We ran DFT-PBEsol on a neutral Ge-on-Co antisite defect (Ge_Co) (site 2 of 2) in monoclinic cobalt metagermanate (pure-element reservoirs, 40-atom supercell) and found that its formation enthalpy is -0.23 eV.
When La3YSb4 (lanthanum yttrium antimonide) (Cmmm) is calculated with DFT-r2SCAN, the cell length a is 9.158 angstrom, the lattice parameter b is 12.95 angstrom and the c is 4.583 angstrom.
We ran PBEsol+D3 on Mg2Ge2PAs3 (C2) and found that its hole conductivity effective mass (directional harmonic mean) is 0.171 m0.
We ran DFT-PBEsol on a film with its surfaces parallel to the (100) planes of SrPd4Si4 (strontium palladium silicide) (approximately 8 Å thick, indexed in the unit cell of the ordered structure) and found that its work function φ is 4.23 eV.
We ran DFT-r2SCAN on V substituting for Ta (site 2 of 2) in Ta2NbWSi8 (P2/m) (1 in 8) and found that its mean density of states in a window of roughly ±0.4 eV centred on EF is 0.234 states/eV per atom.
We ran DFT-PBEsol on Pt5GaBi (P4/mmm) and found that its mean density of states in a window of roughly ±0.4 eV centred on EF is 0.432 states/eV per atom.
We ran DFT-HSE06 on neutral interstitial Br (Br_i) in stannous bromide (P6_3/m) (supercell size: 36 atoms, chemical potential limit: Sn-rich) (remark: doubtful: it includes the strain energy of another functional's geometry) and found that its formation enthalpy is 2.73 eV.
We ran DFT-r2SCAN on a neutral In vacancy defect (Vac_In) in Ti4InGeC2 (P-6m2) (32-atom supercell) and found that its mean radial displacement of the defect's first coordination shell (positive outward) is 0.003 angstrom and its maximum host-atom displacement Δr_max is 0.021 angstrom.
We ran DFT-PBEsol on Ti2Cr2C3 (titanium chromium carbide) (C2/m) and found that its lowest zone-centre optic mode frequency (negative when imaginary) is 217.4 cm^-1.
When a (010) slab of MgYRh intermetallic (Pnma) (d_slab = 8.1 Å) is calculated with r²SCAN+SOC, the theoretical energy gap is 0.00 eV.
When a (110) slab of YZrCo2 intermetallic (P4/mmm) (d_slab = 6.8 Å) is calculated with DFT-HSE06 (remark: doubtful: it includes the strain energy of another functional's geometry), the surface formation energy is 1.67 J/m^2.
We ran SOGGA on a (11-20) slab of Ti2PtNiAl2 intermetallic (P-6m2) (d_slab = 8.7 Å) (remark: doubtful: it includes the strain energy of another functional's geometry) and found that its surface formation energy is 2.20 J/m^2.
When Cu2In2SiGeSe8 (C2) is calculated with DFT-PBEsol, the atomic volume is 24.6 A^3/atom.
When MgCd2ZnS4 (magnesium cadmium zinc sulfide) (I-4) is calculated with DFT-HSE06, the theoretical largest energy gap near the Fermi level is 2.923 eV and the theoretical energy gap between occupied and unoccupied states is 2.923 eV.
We ran r²SCAN+D3(BJ) on Hf2PSe2 (R-3m) and found that its enthalpy of formation is -1.51 eV/atom.
Experiment gives MgB4 (Pnma) a formation enthalpy of -25.1 kcal/mol (298 K, high-temperature equilibrium). When MgB4 (Pnma) is calculated with WC (remark: doubtful: it includes the strain energy of another functional's geometry), the enthalpy of formation is -0.15 eV/atom.
We ran MACE-MPA-0 (machine-learned potential) on the (001) lutetium orthoniobate surface (C2/m) (d_slab = 13.5 Å) and found that its surface formation energy is 1.04 J/m^2.
We ran DD-RSH-CAM on a neutral Zn vacancy defect (Vac_Zn) (site 3 of 8) in ordered ZnS0.125Se0.875 (P3m1) (48-atom supercell) and found that its theoretical energy gap between occupied and unoccupied states is 0.000 eV.
When a film with its surfaces parallel to the (10-10) planes of YCuPb intermetallic (roughly 8 Å in thickness, outermost Cu sites occupied by Ag) is calculated with DFT-PBEsol, the mean density of states in a window of roughly ±0.2 eV centred on EF is 0.635 states/eV per atom.
We ran DFT-PBEsol on a (001) slab of Ba2TaO4 (barium tantalum oxide) (I4/mmm) (d_slab = 6.6 Å) and found that its mean density of states in a window of roughly ±0.2 eV centred on EF is 0.474 states/eV per atom.
We ran r²SCAN+SOC on Li4Ga4S4TeSe3 (P1) (remark: doubtful: it includes the strain energy of another functional's geometry) and found that its enthalpy of formation is -1.08 eV/atom.
When a neutral Sc vacancy defect (Vac_Sc) (next to 3 Ag, 1 Cu, 4 Pt and 6 Sc) in Sc4Pt2AgCu intermetallic (R-3m) (pure-element reservoirs, 32-atom supercell) is calculated with DFT-r2SCAN, the formation enthalpy is 2.17 eV.
When TiSiNbGe3 (C2) is calculated with mBEEF (remark: doubtful: it includes the strain energy of another functional's geometry), the enthalpy of formation is -0.40 eV/atom.
When Cu2SnTe3 (copper tin telluride) (Cm) is calculated with DFT-r2SCAN, the cell length a is 7.480 angstrom, the lattice parameter b is 12.99 angstrom and the c is 4.361 angstrom.
When Ge replacing N (Ge_N) (site 6 of 8) in ZnN6 (zinc nitride) (C2) (site fraction 1/48) is calculated with DFT-HSE06, the cell length a is 11.13 angstrom, the lattice parameter b is 5.835 angstrom, the c is 7.460 angstrom, the average distance from the impurity site to its closest neighbour is 1.717 angstrom and the change in average atomic volume is 2.569 %.
When Ba2SrMg intermetallic (P4mm) is calculated with N12-SX, the mean density of states in a window of roughly ±0.4 eV centred on EF is 1.109 states/eV per atom.
We ran DFT-PBEsol on In3GaAl2P6 (Cm) and found that its atomic volume is 22.7 A^3/atom.
When La3PdGa3Ge2 (lanthanum palladium gallium germanide) (P-62m) is calculated with MACE-MPA-0 (machine-learned potential), the Hill shear modulus is 23.60 GPa, the aggregate Young's modulus Y (VRH) is 62.88 GPa, the elastic constant C11 is 69.78 GPa, the elastic constant C12 is 51.80 GPa, the elastic constant C13 is 50.42 GPa and the elastic constant C33 is 142.4 GPa.
When Mo4Rh5Zn intermetallic (P4/mmm) is calculated with DFT-PBEsol, the bulk modulus B0 is 270 GPa.
When CoCu2Al intermetallic (R3m) is calculated with DFT-HSE06, the total magnetic moment per atom is 0.46 μB/atom.
We ran DFT-PBEsol on Li substituting for Cd in NaTlCdTe2 (C2/m) (1 in 6) and found that its theoretical largest energy gap near the Fermi level is 1.081 eV and its theoretical energy gap between occupied and unoccupied states is 0.000 eV.
When Fe substituting for Ge in Ga2GeO5 (Pnnm) (1 in 4) is calculated with DFT-PBEsol, the M_tot per cell is 4 Bohr magnetons and the highest spin magnetic moment among all atomic sites is 2.837 Bohr magnetons.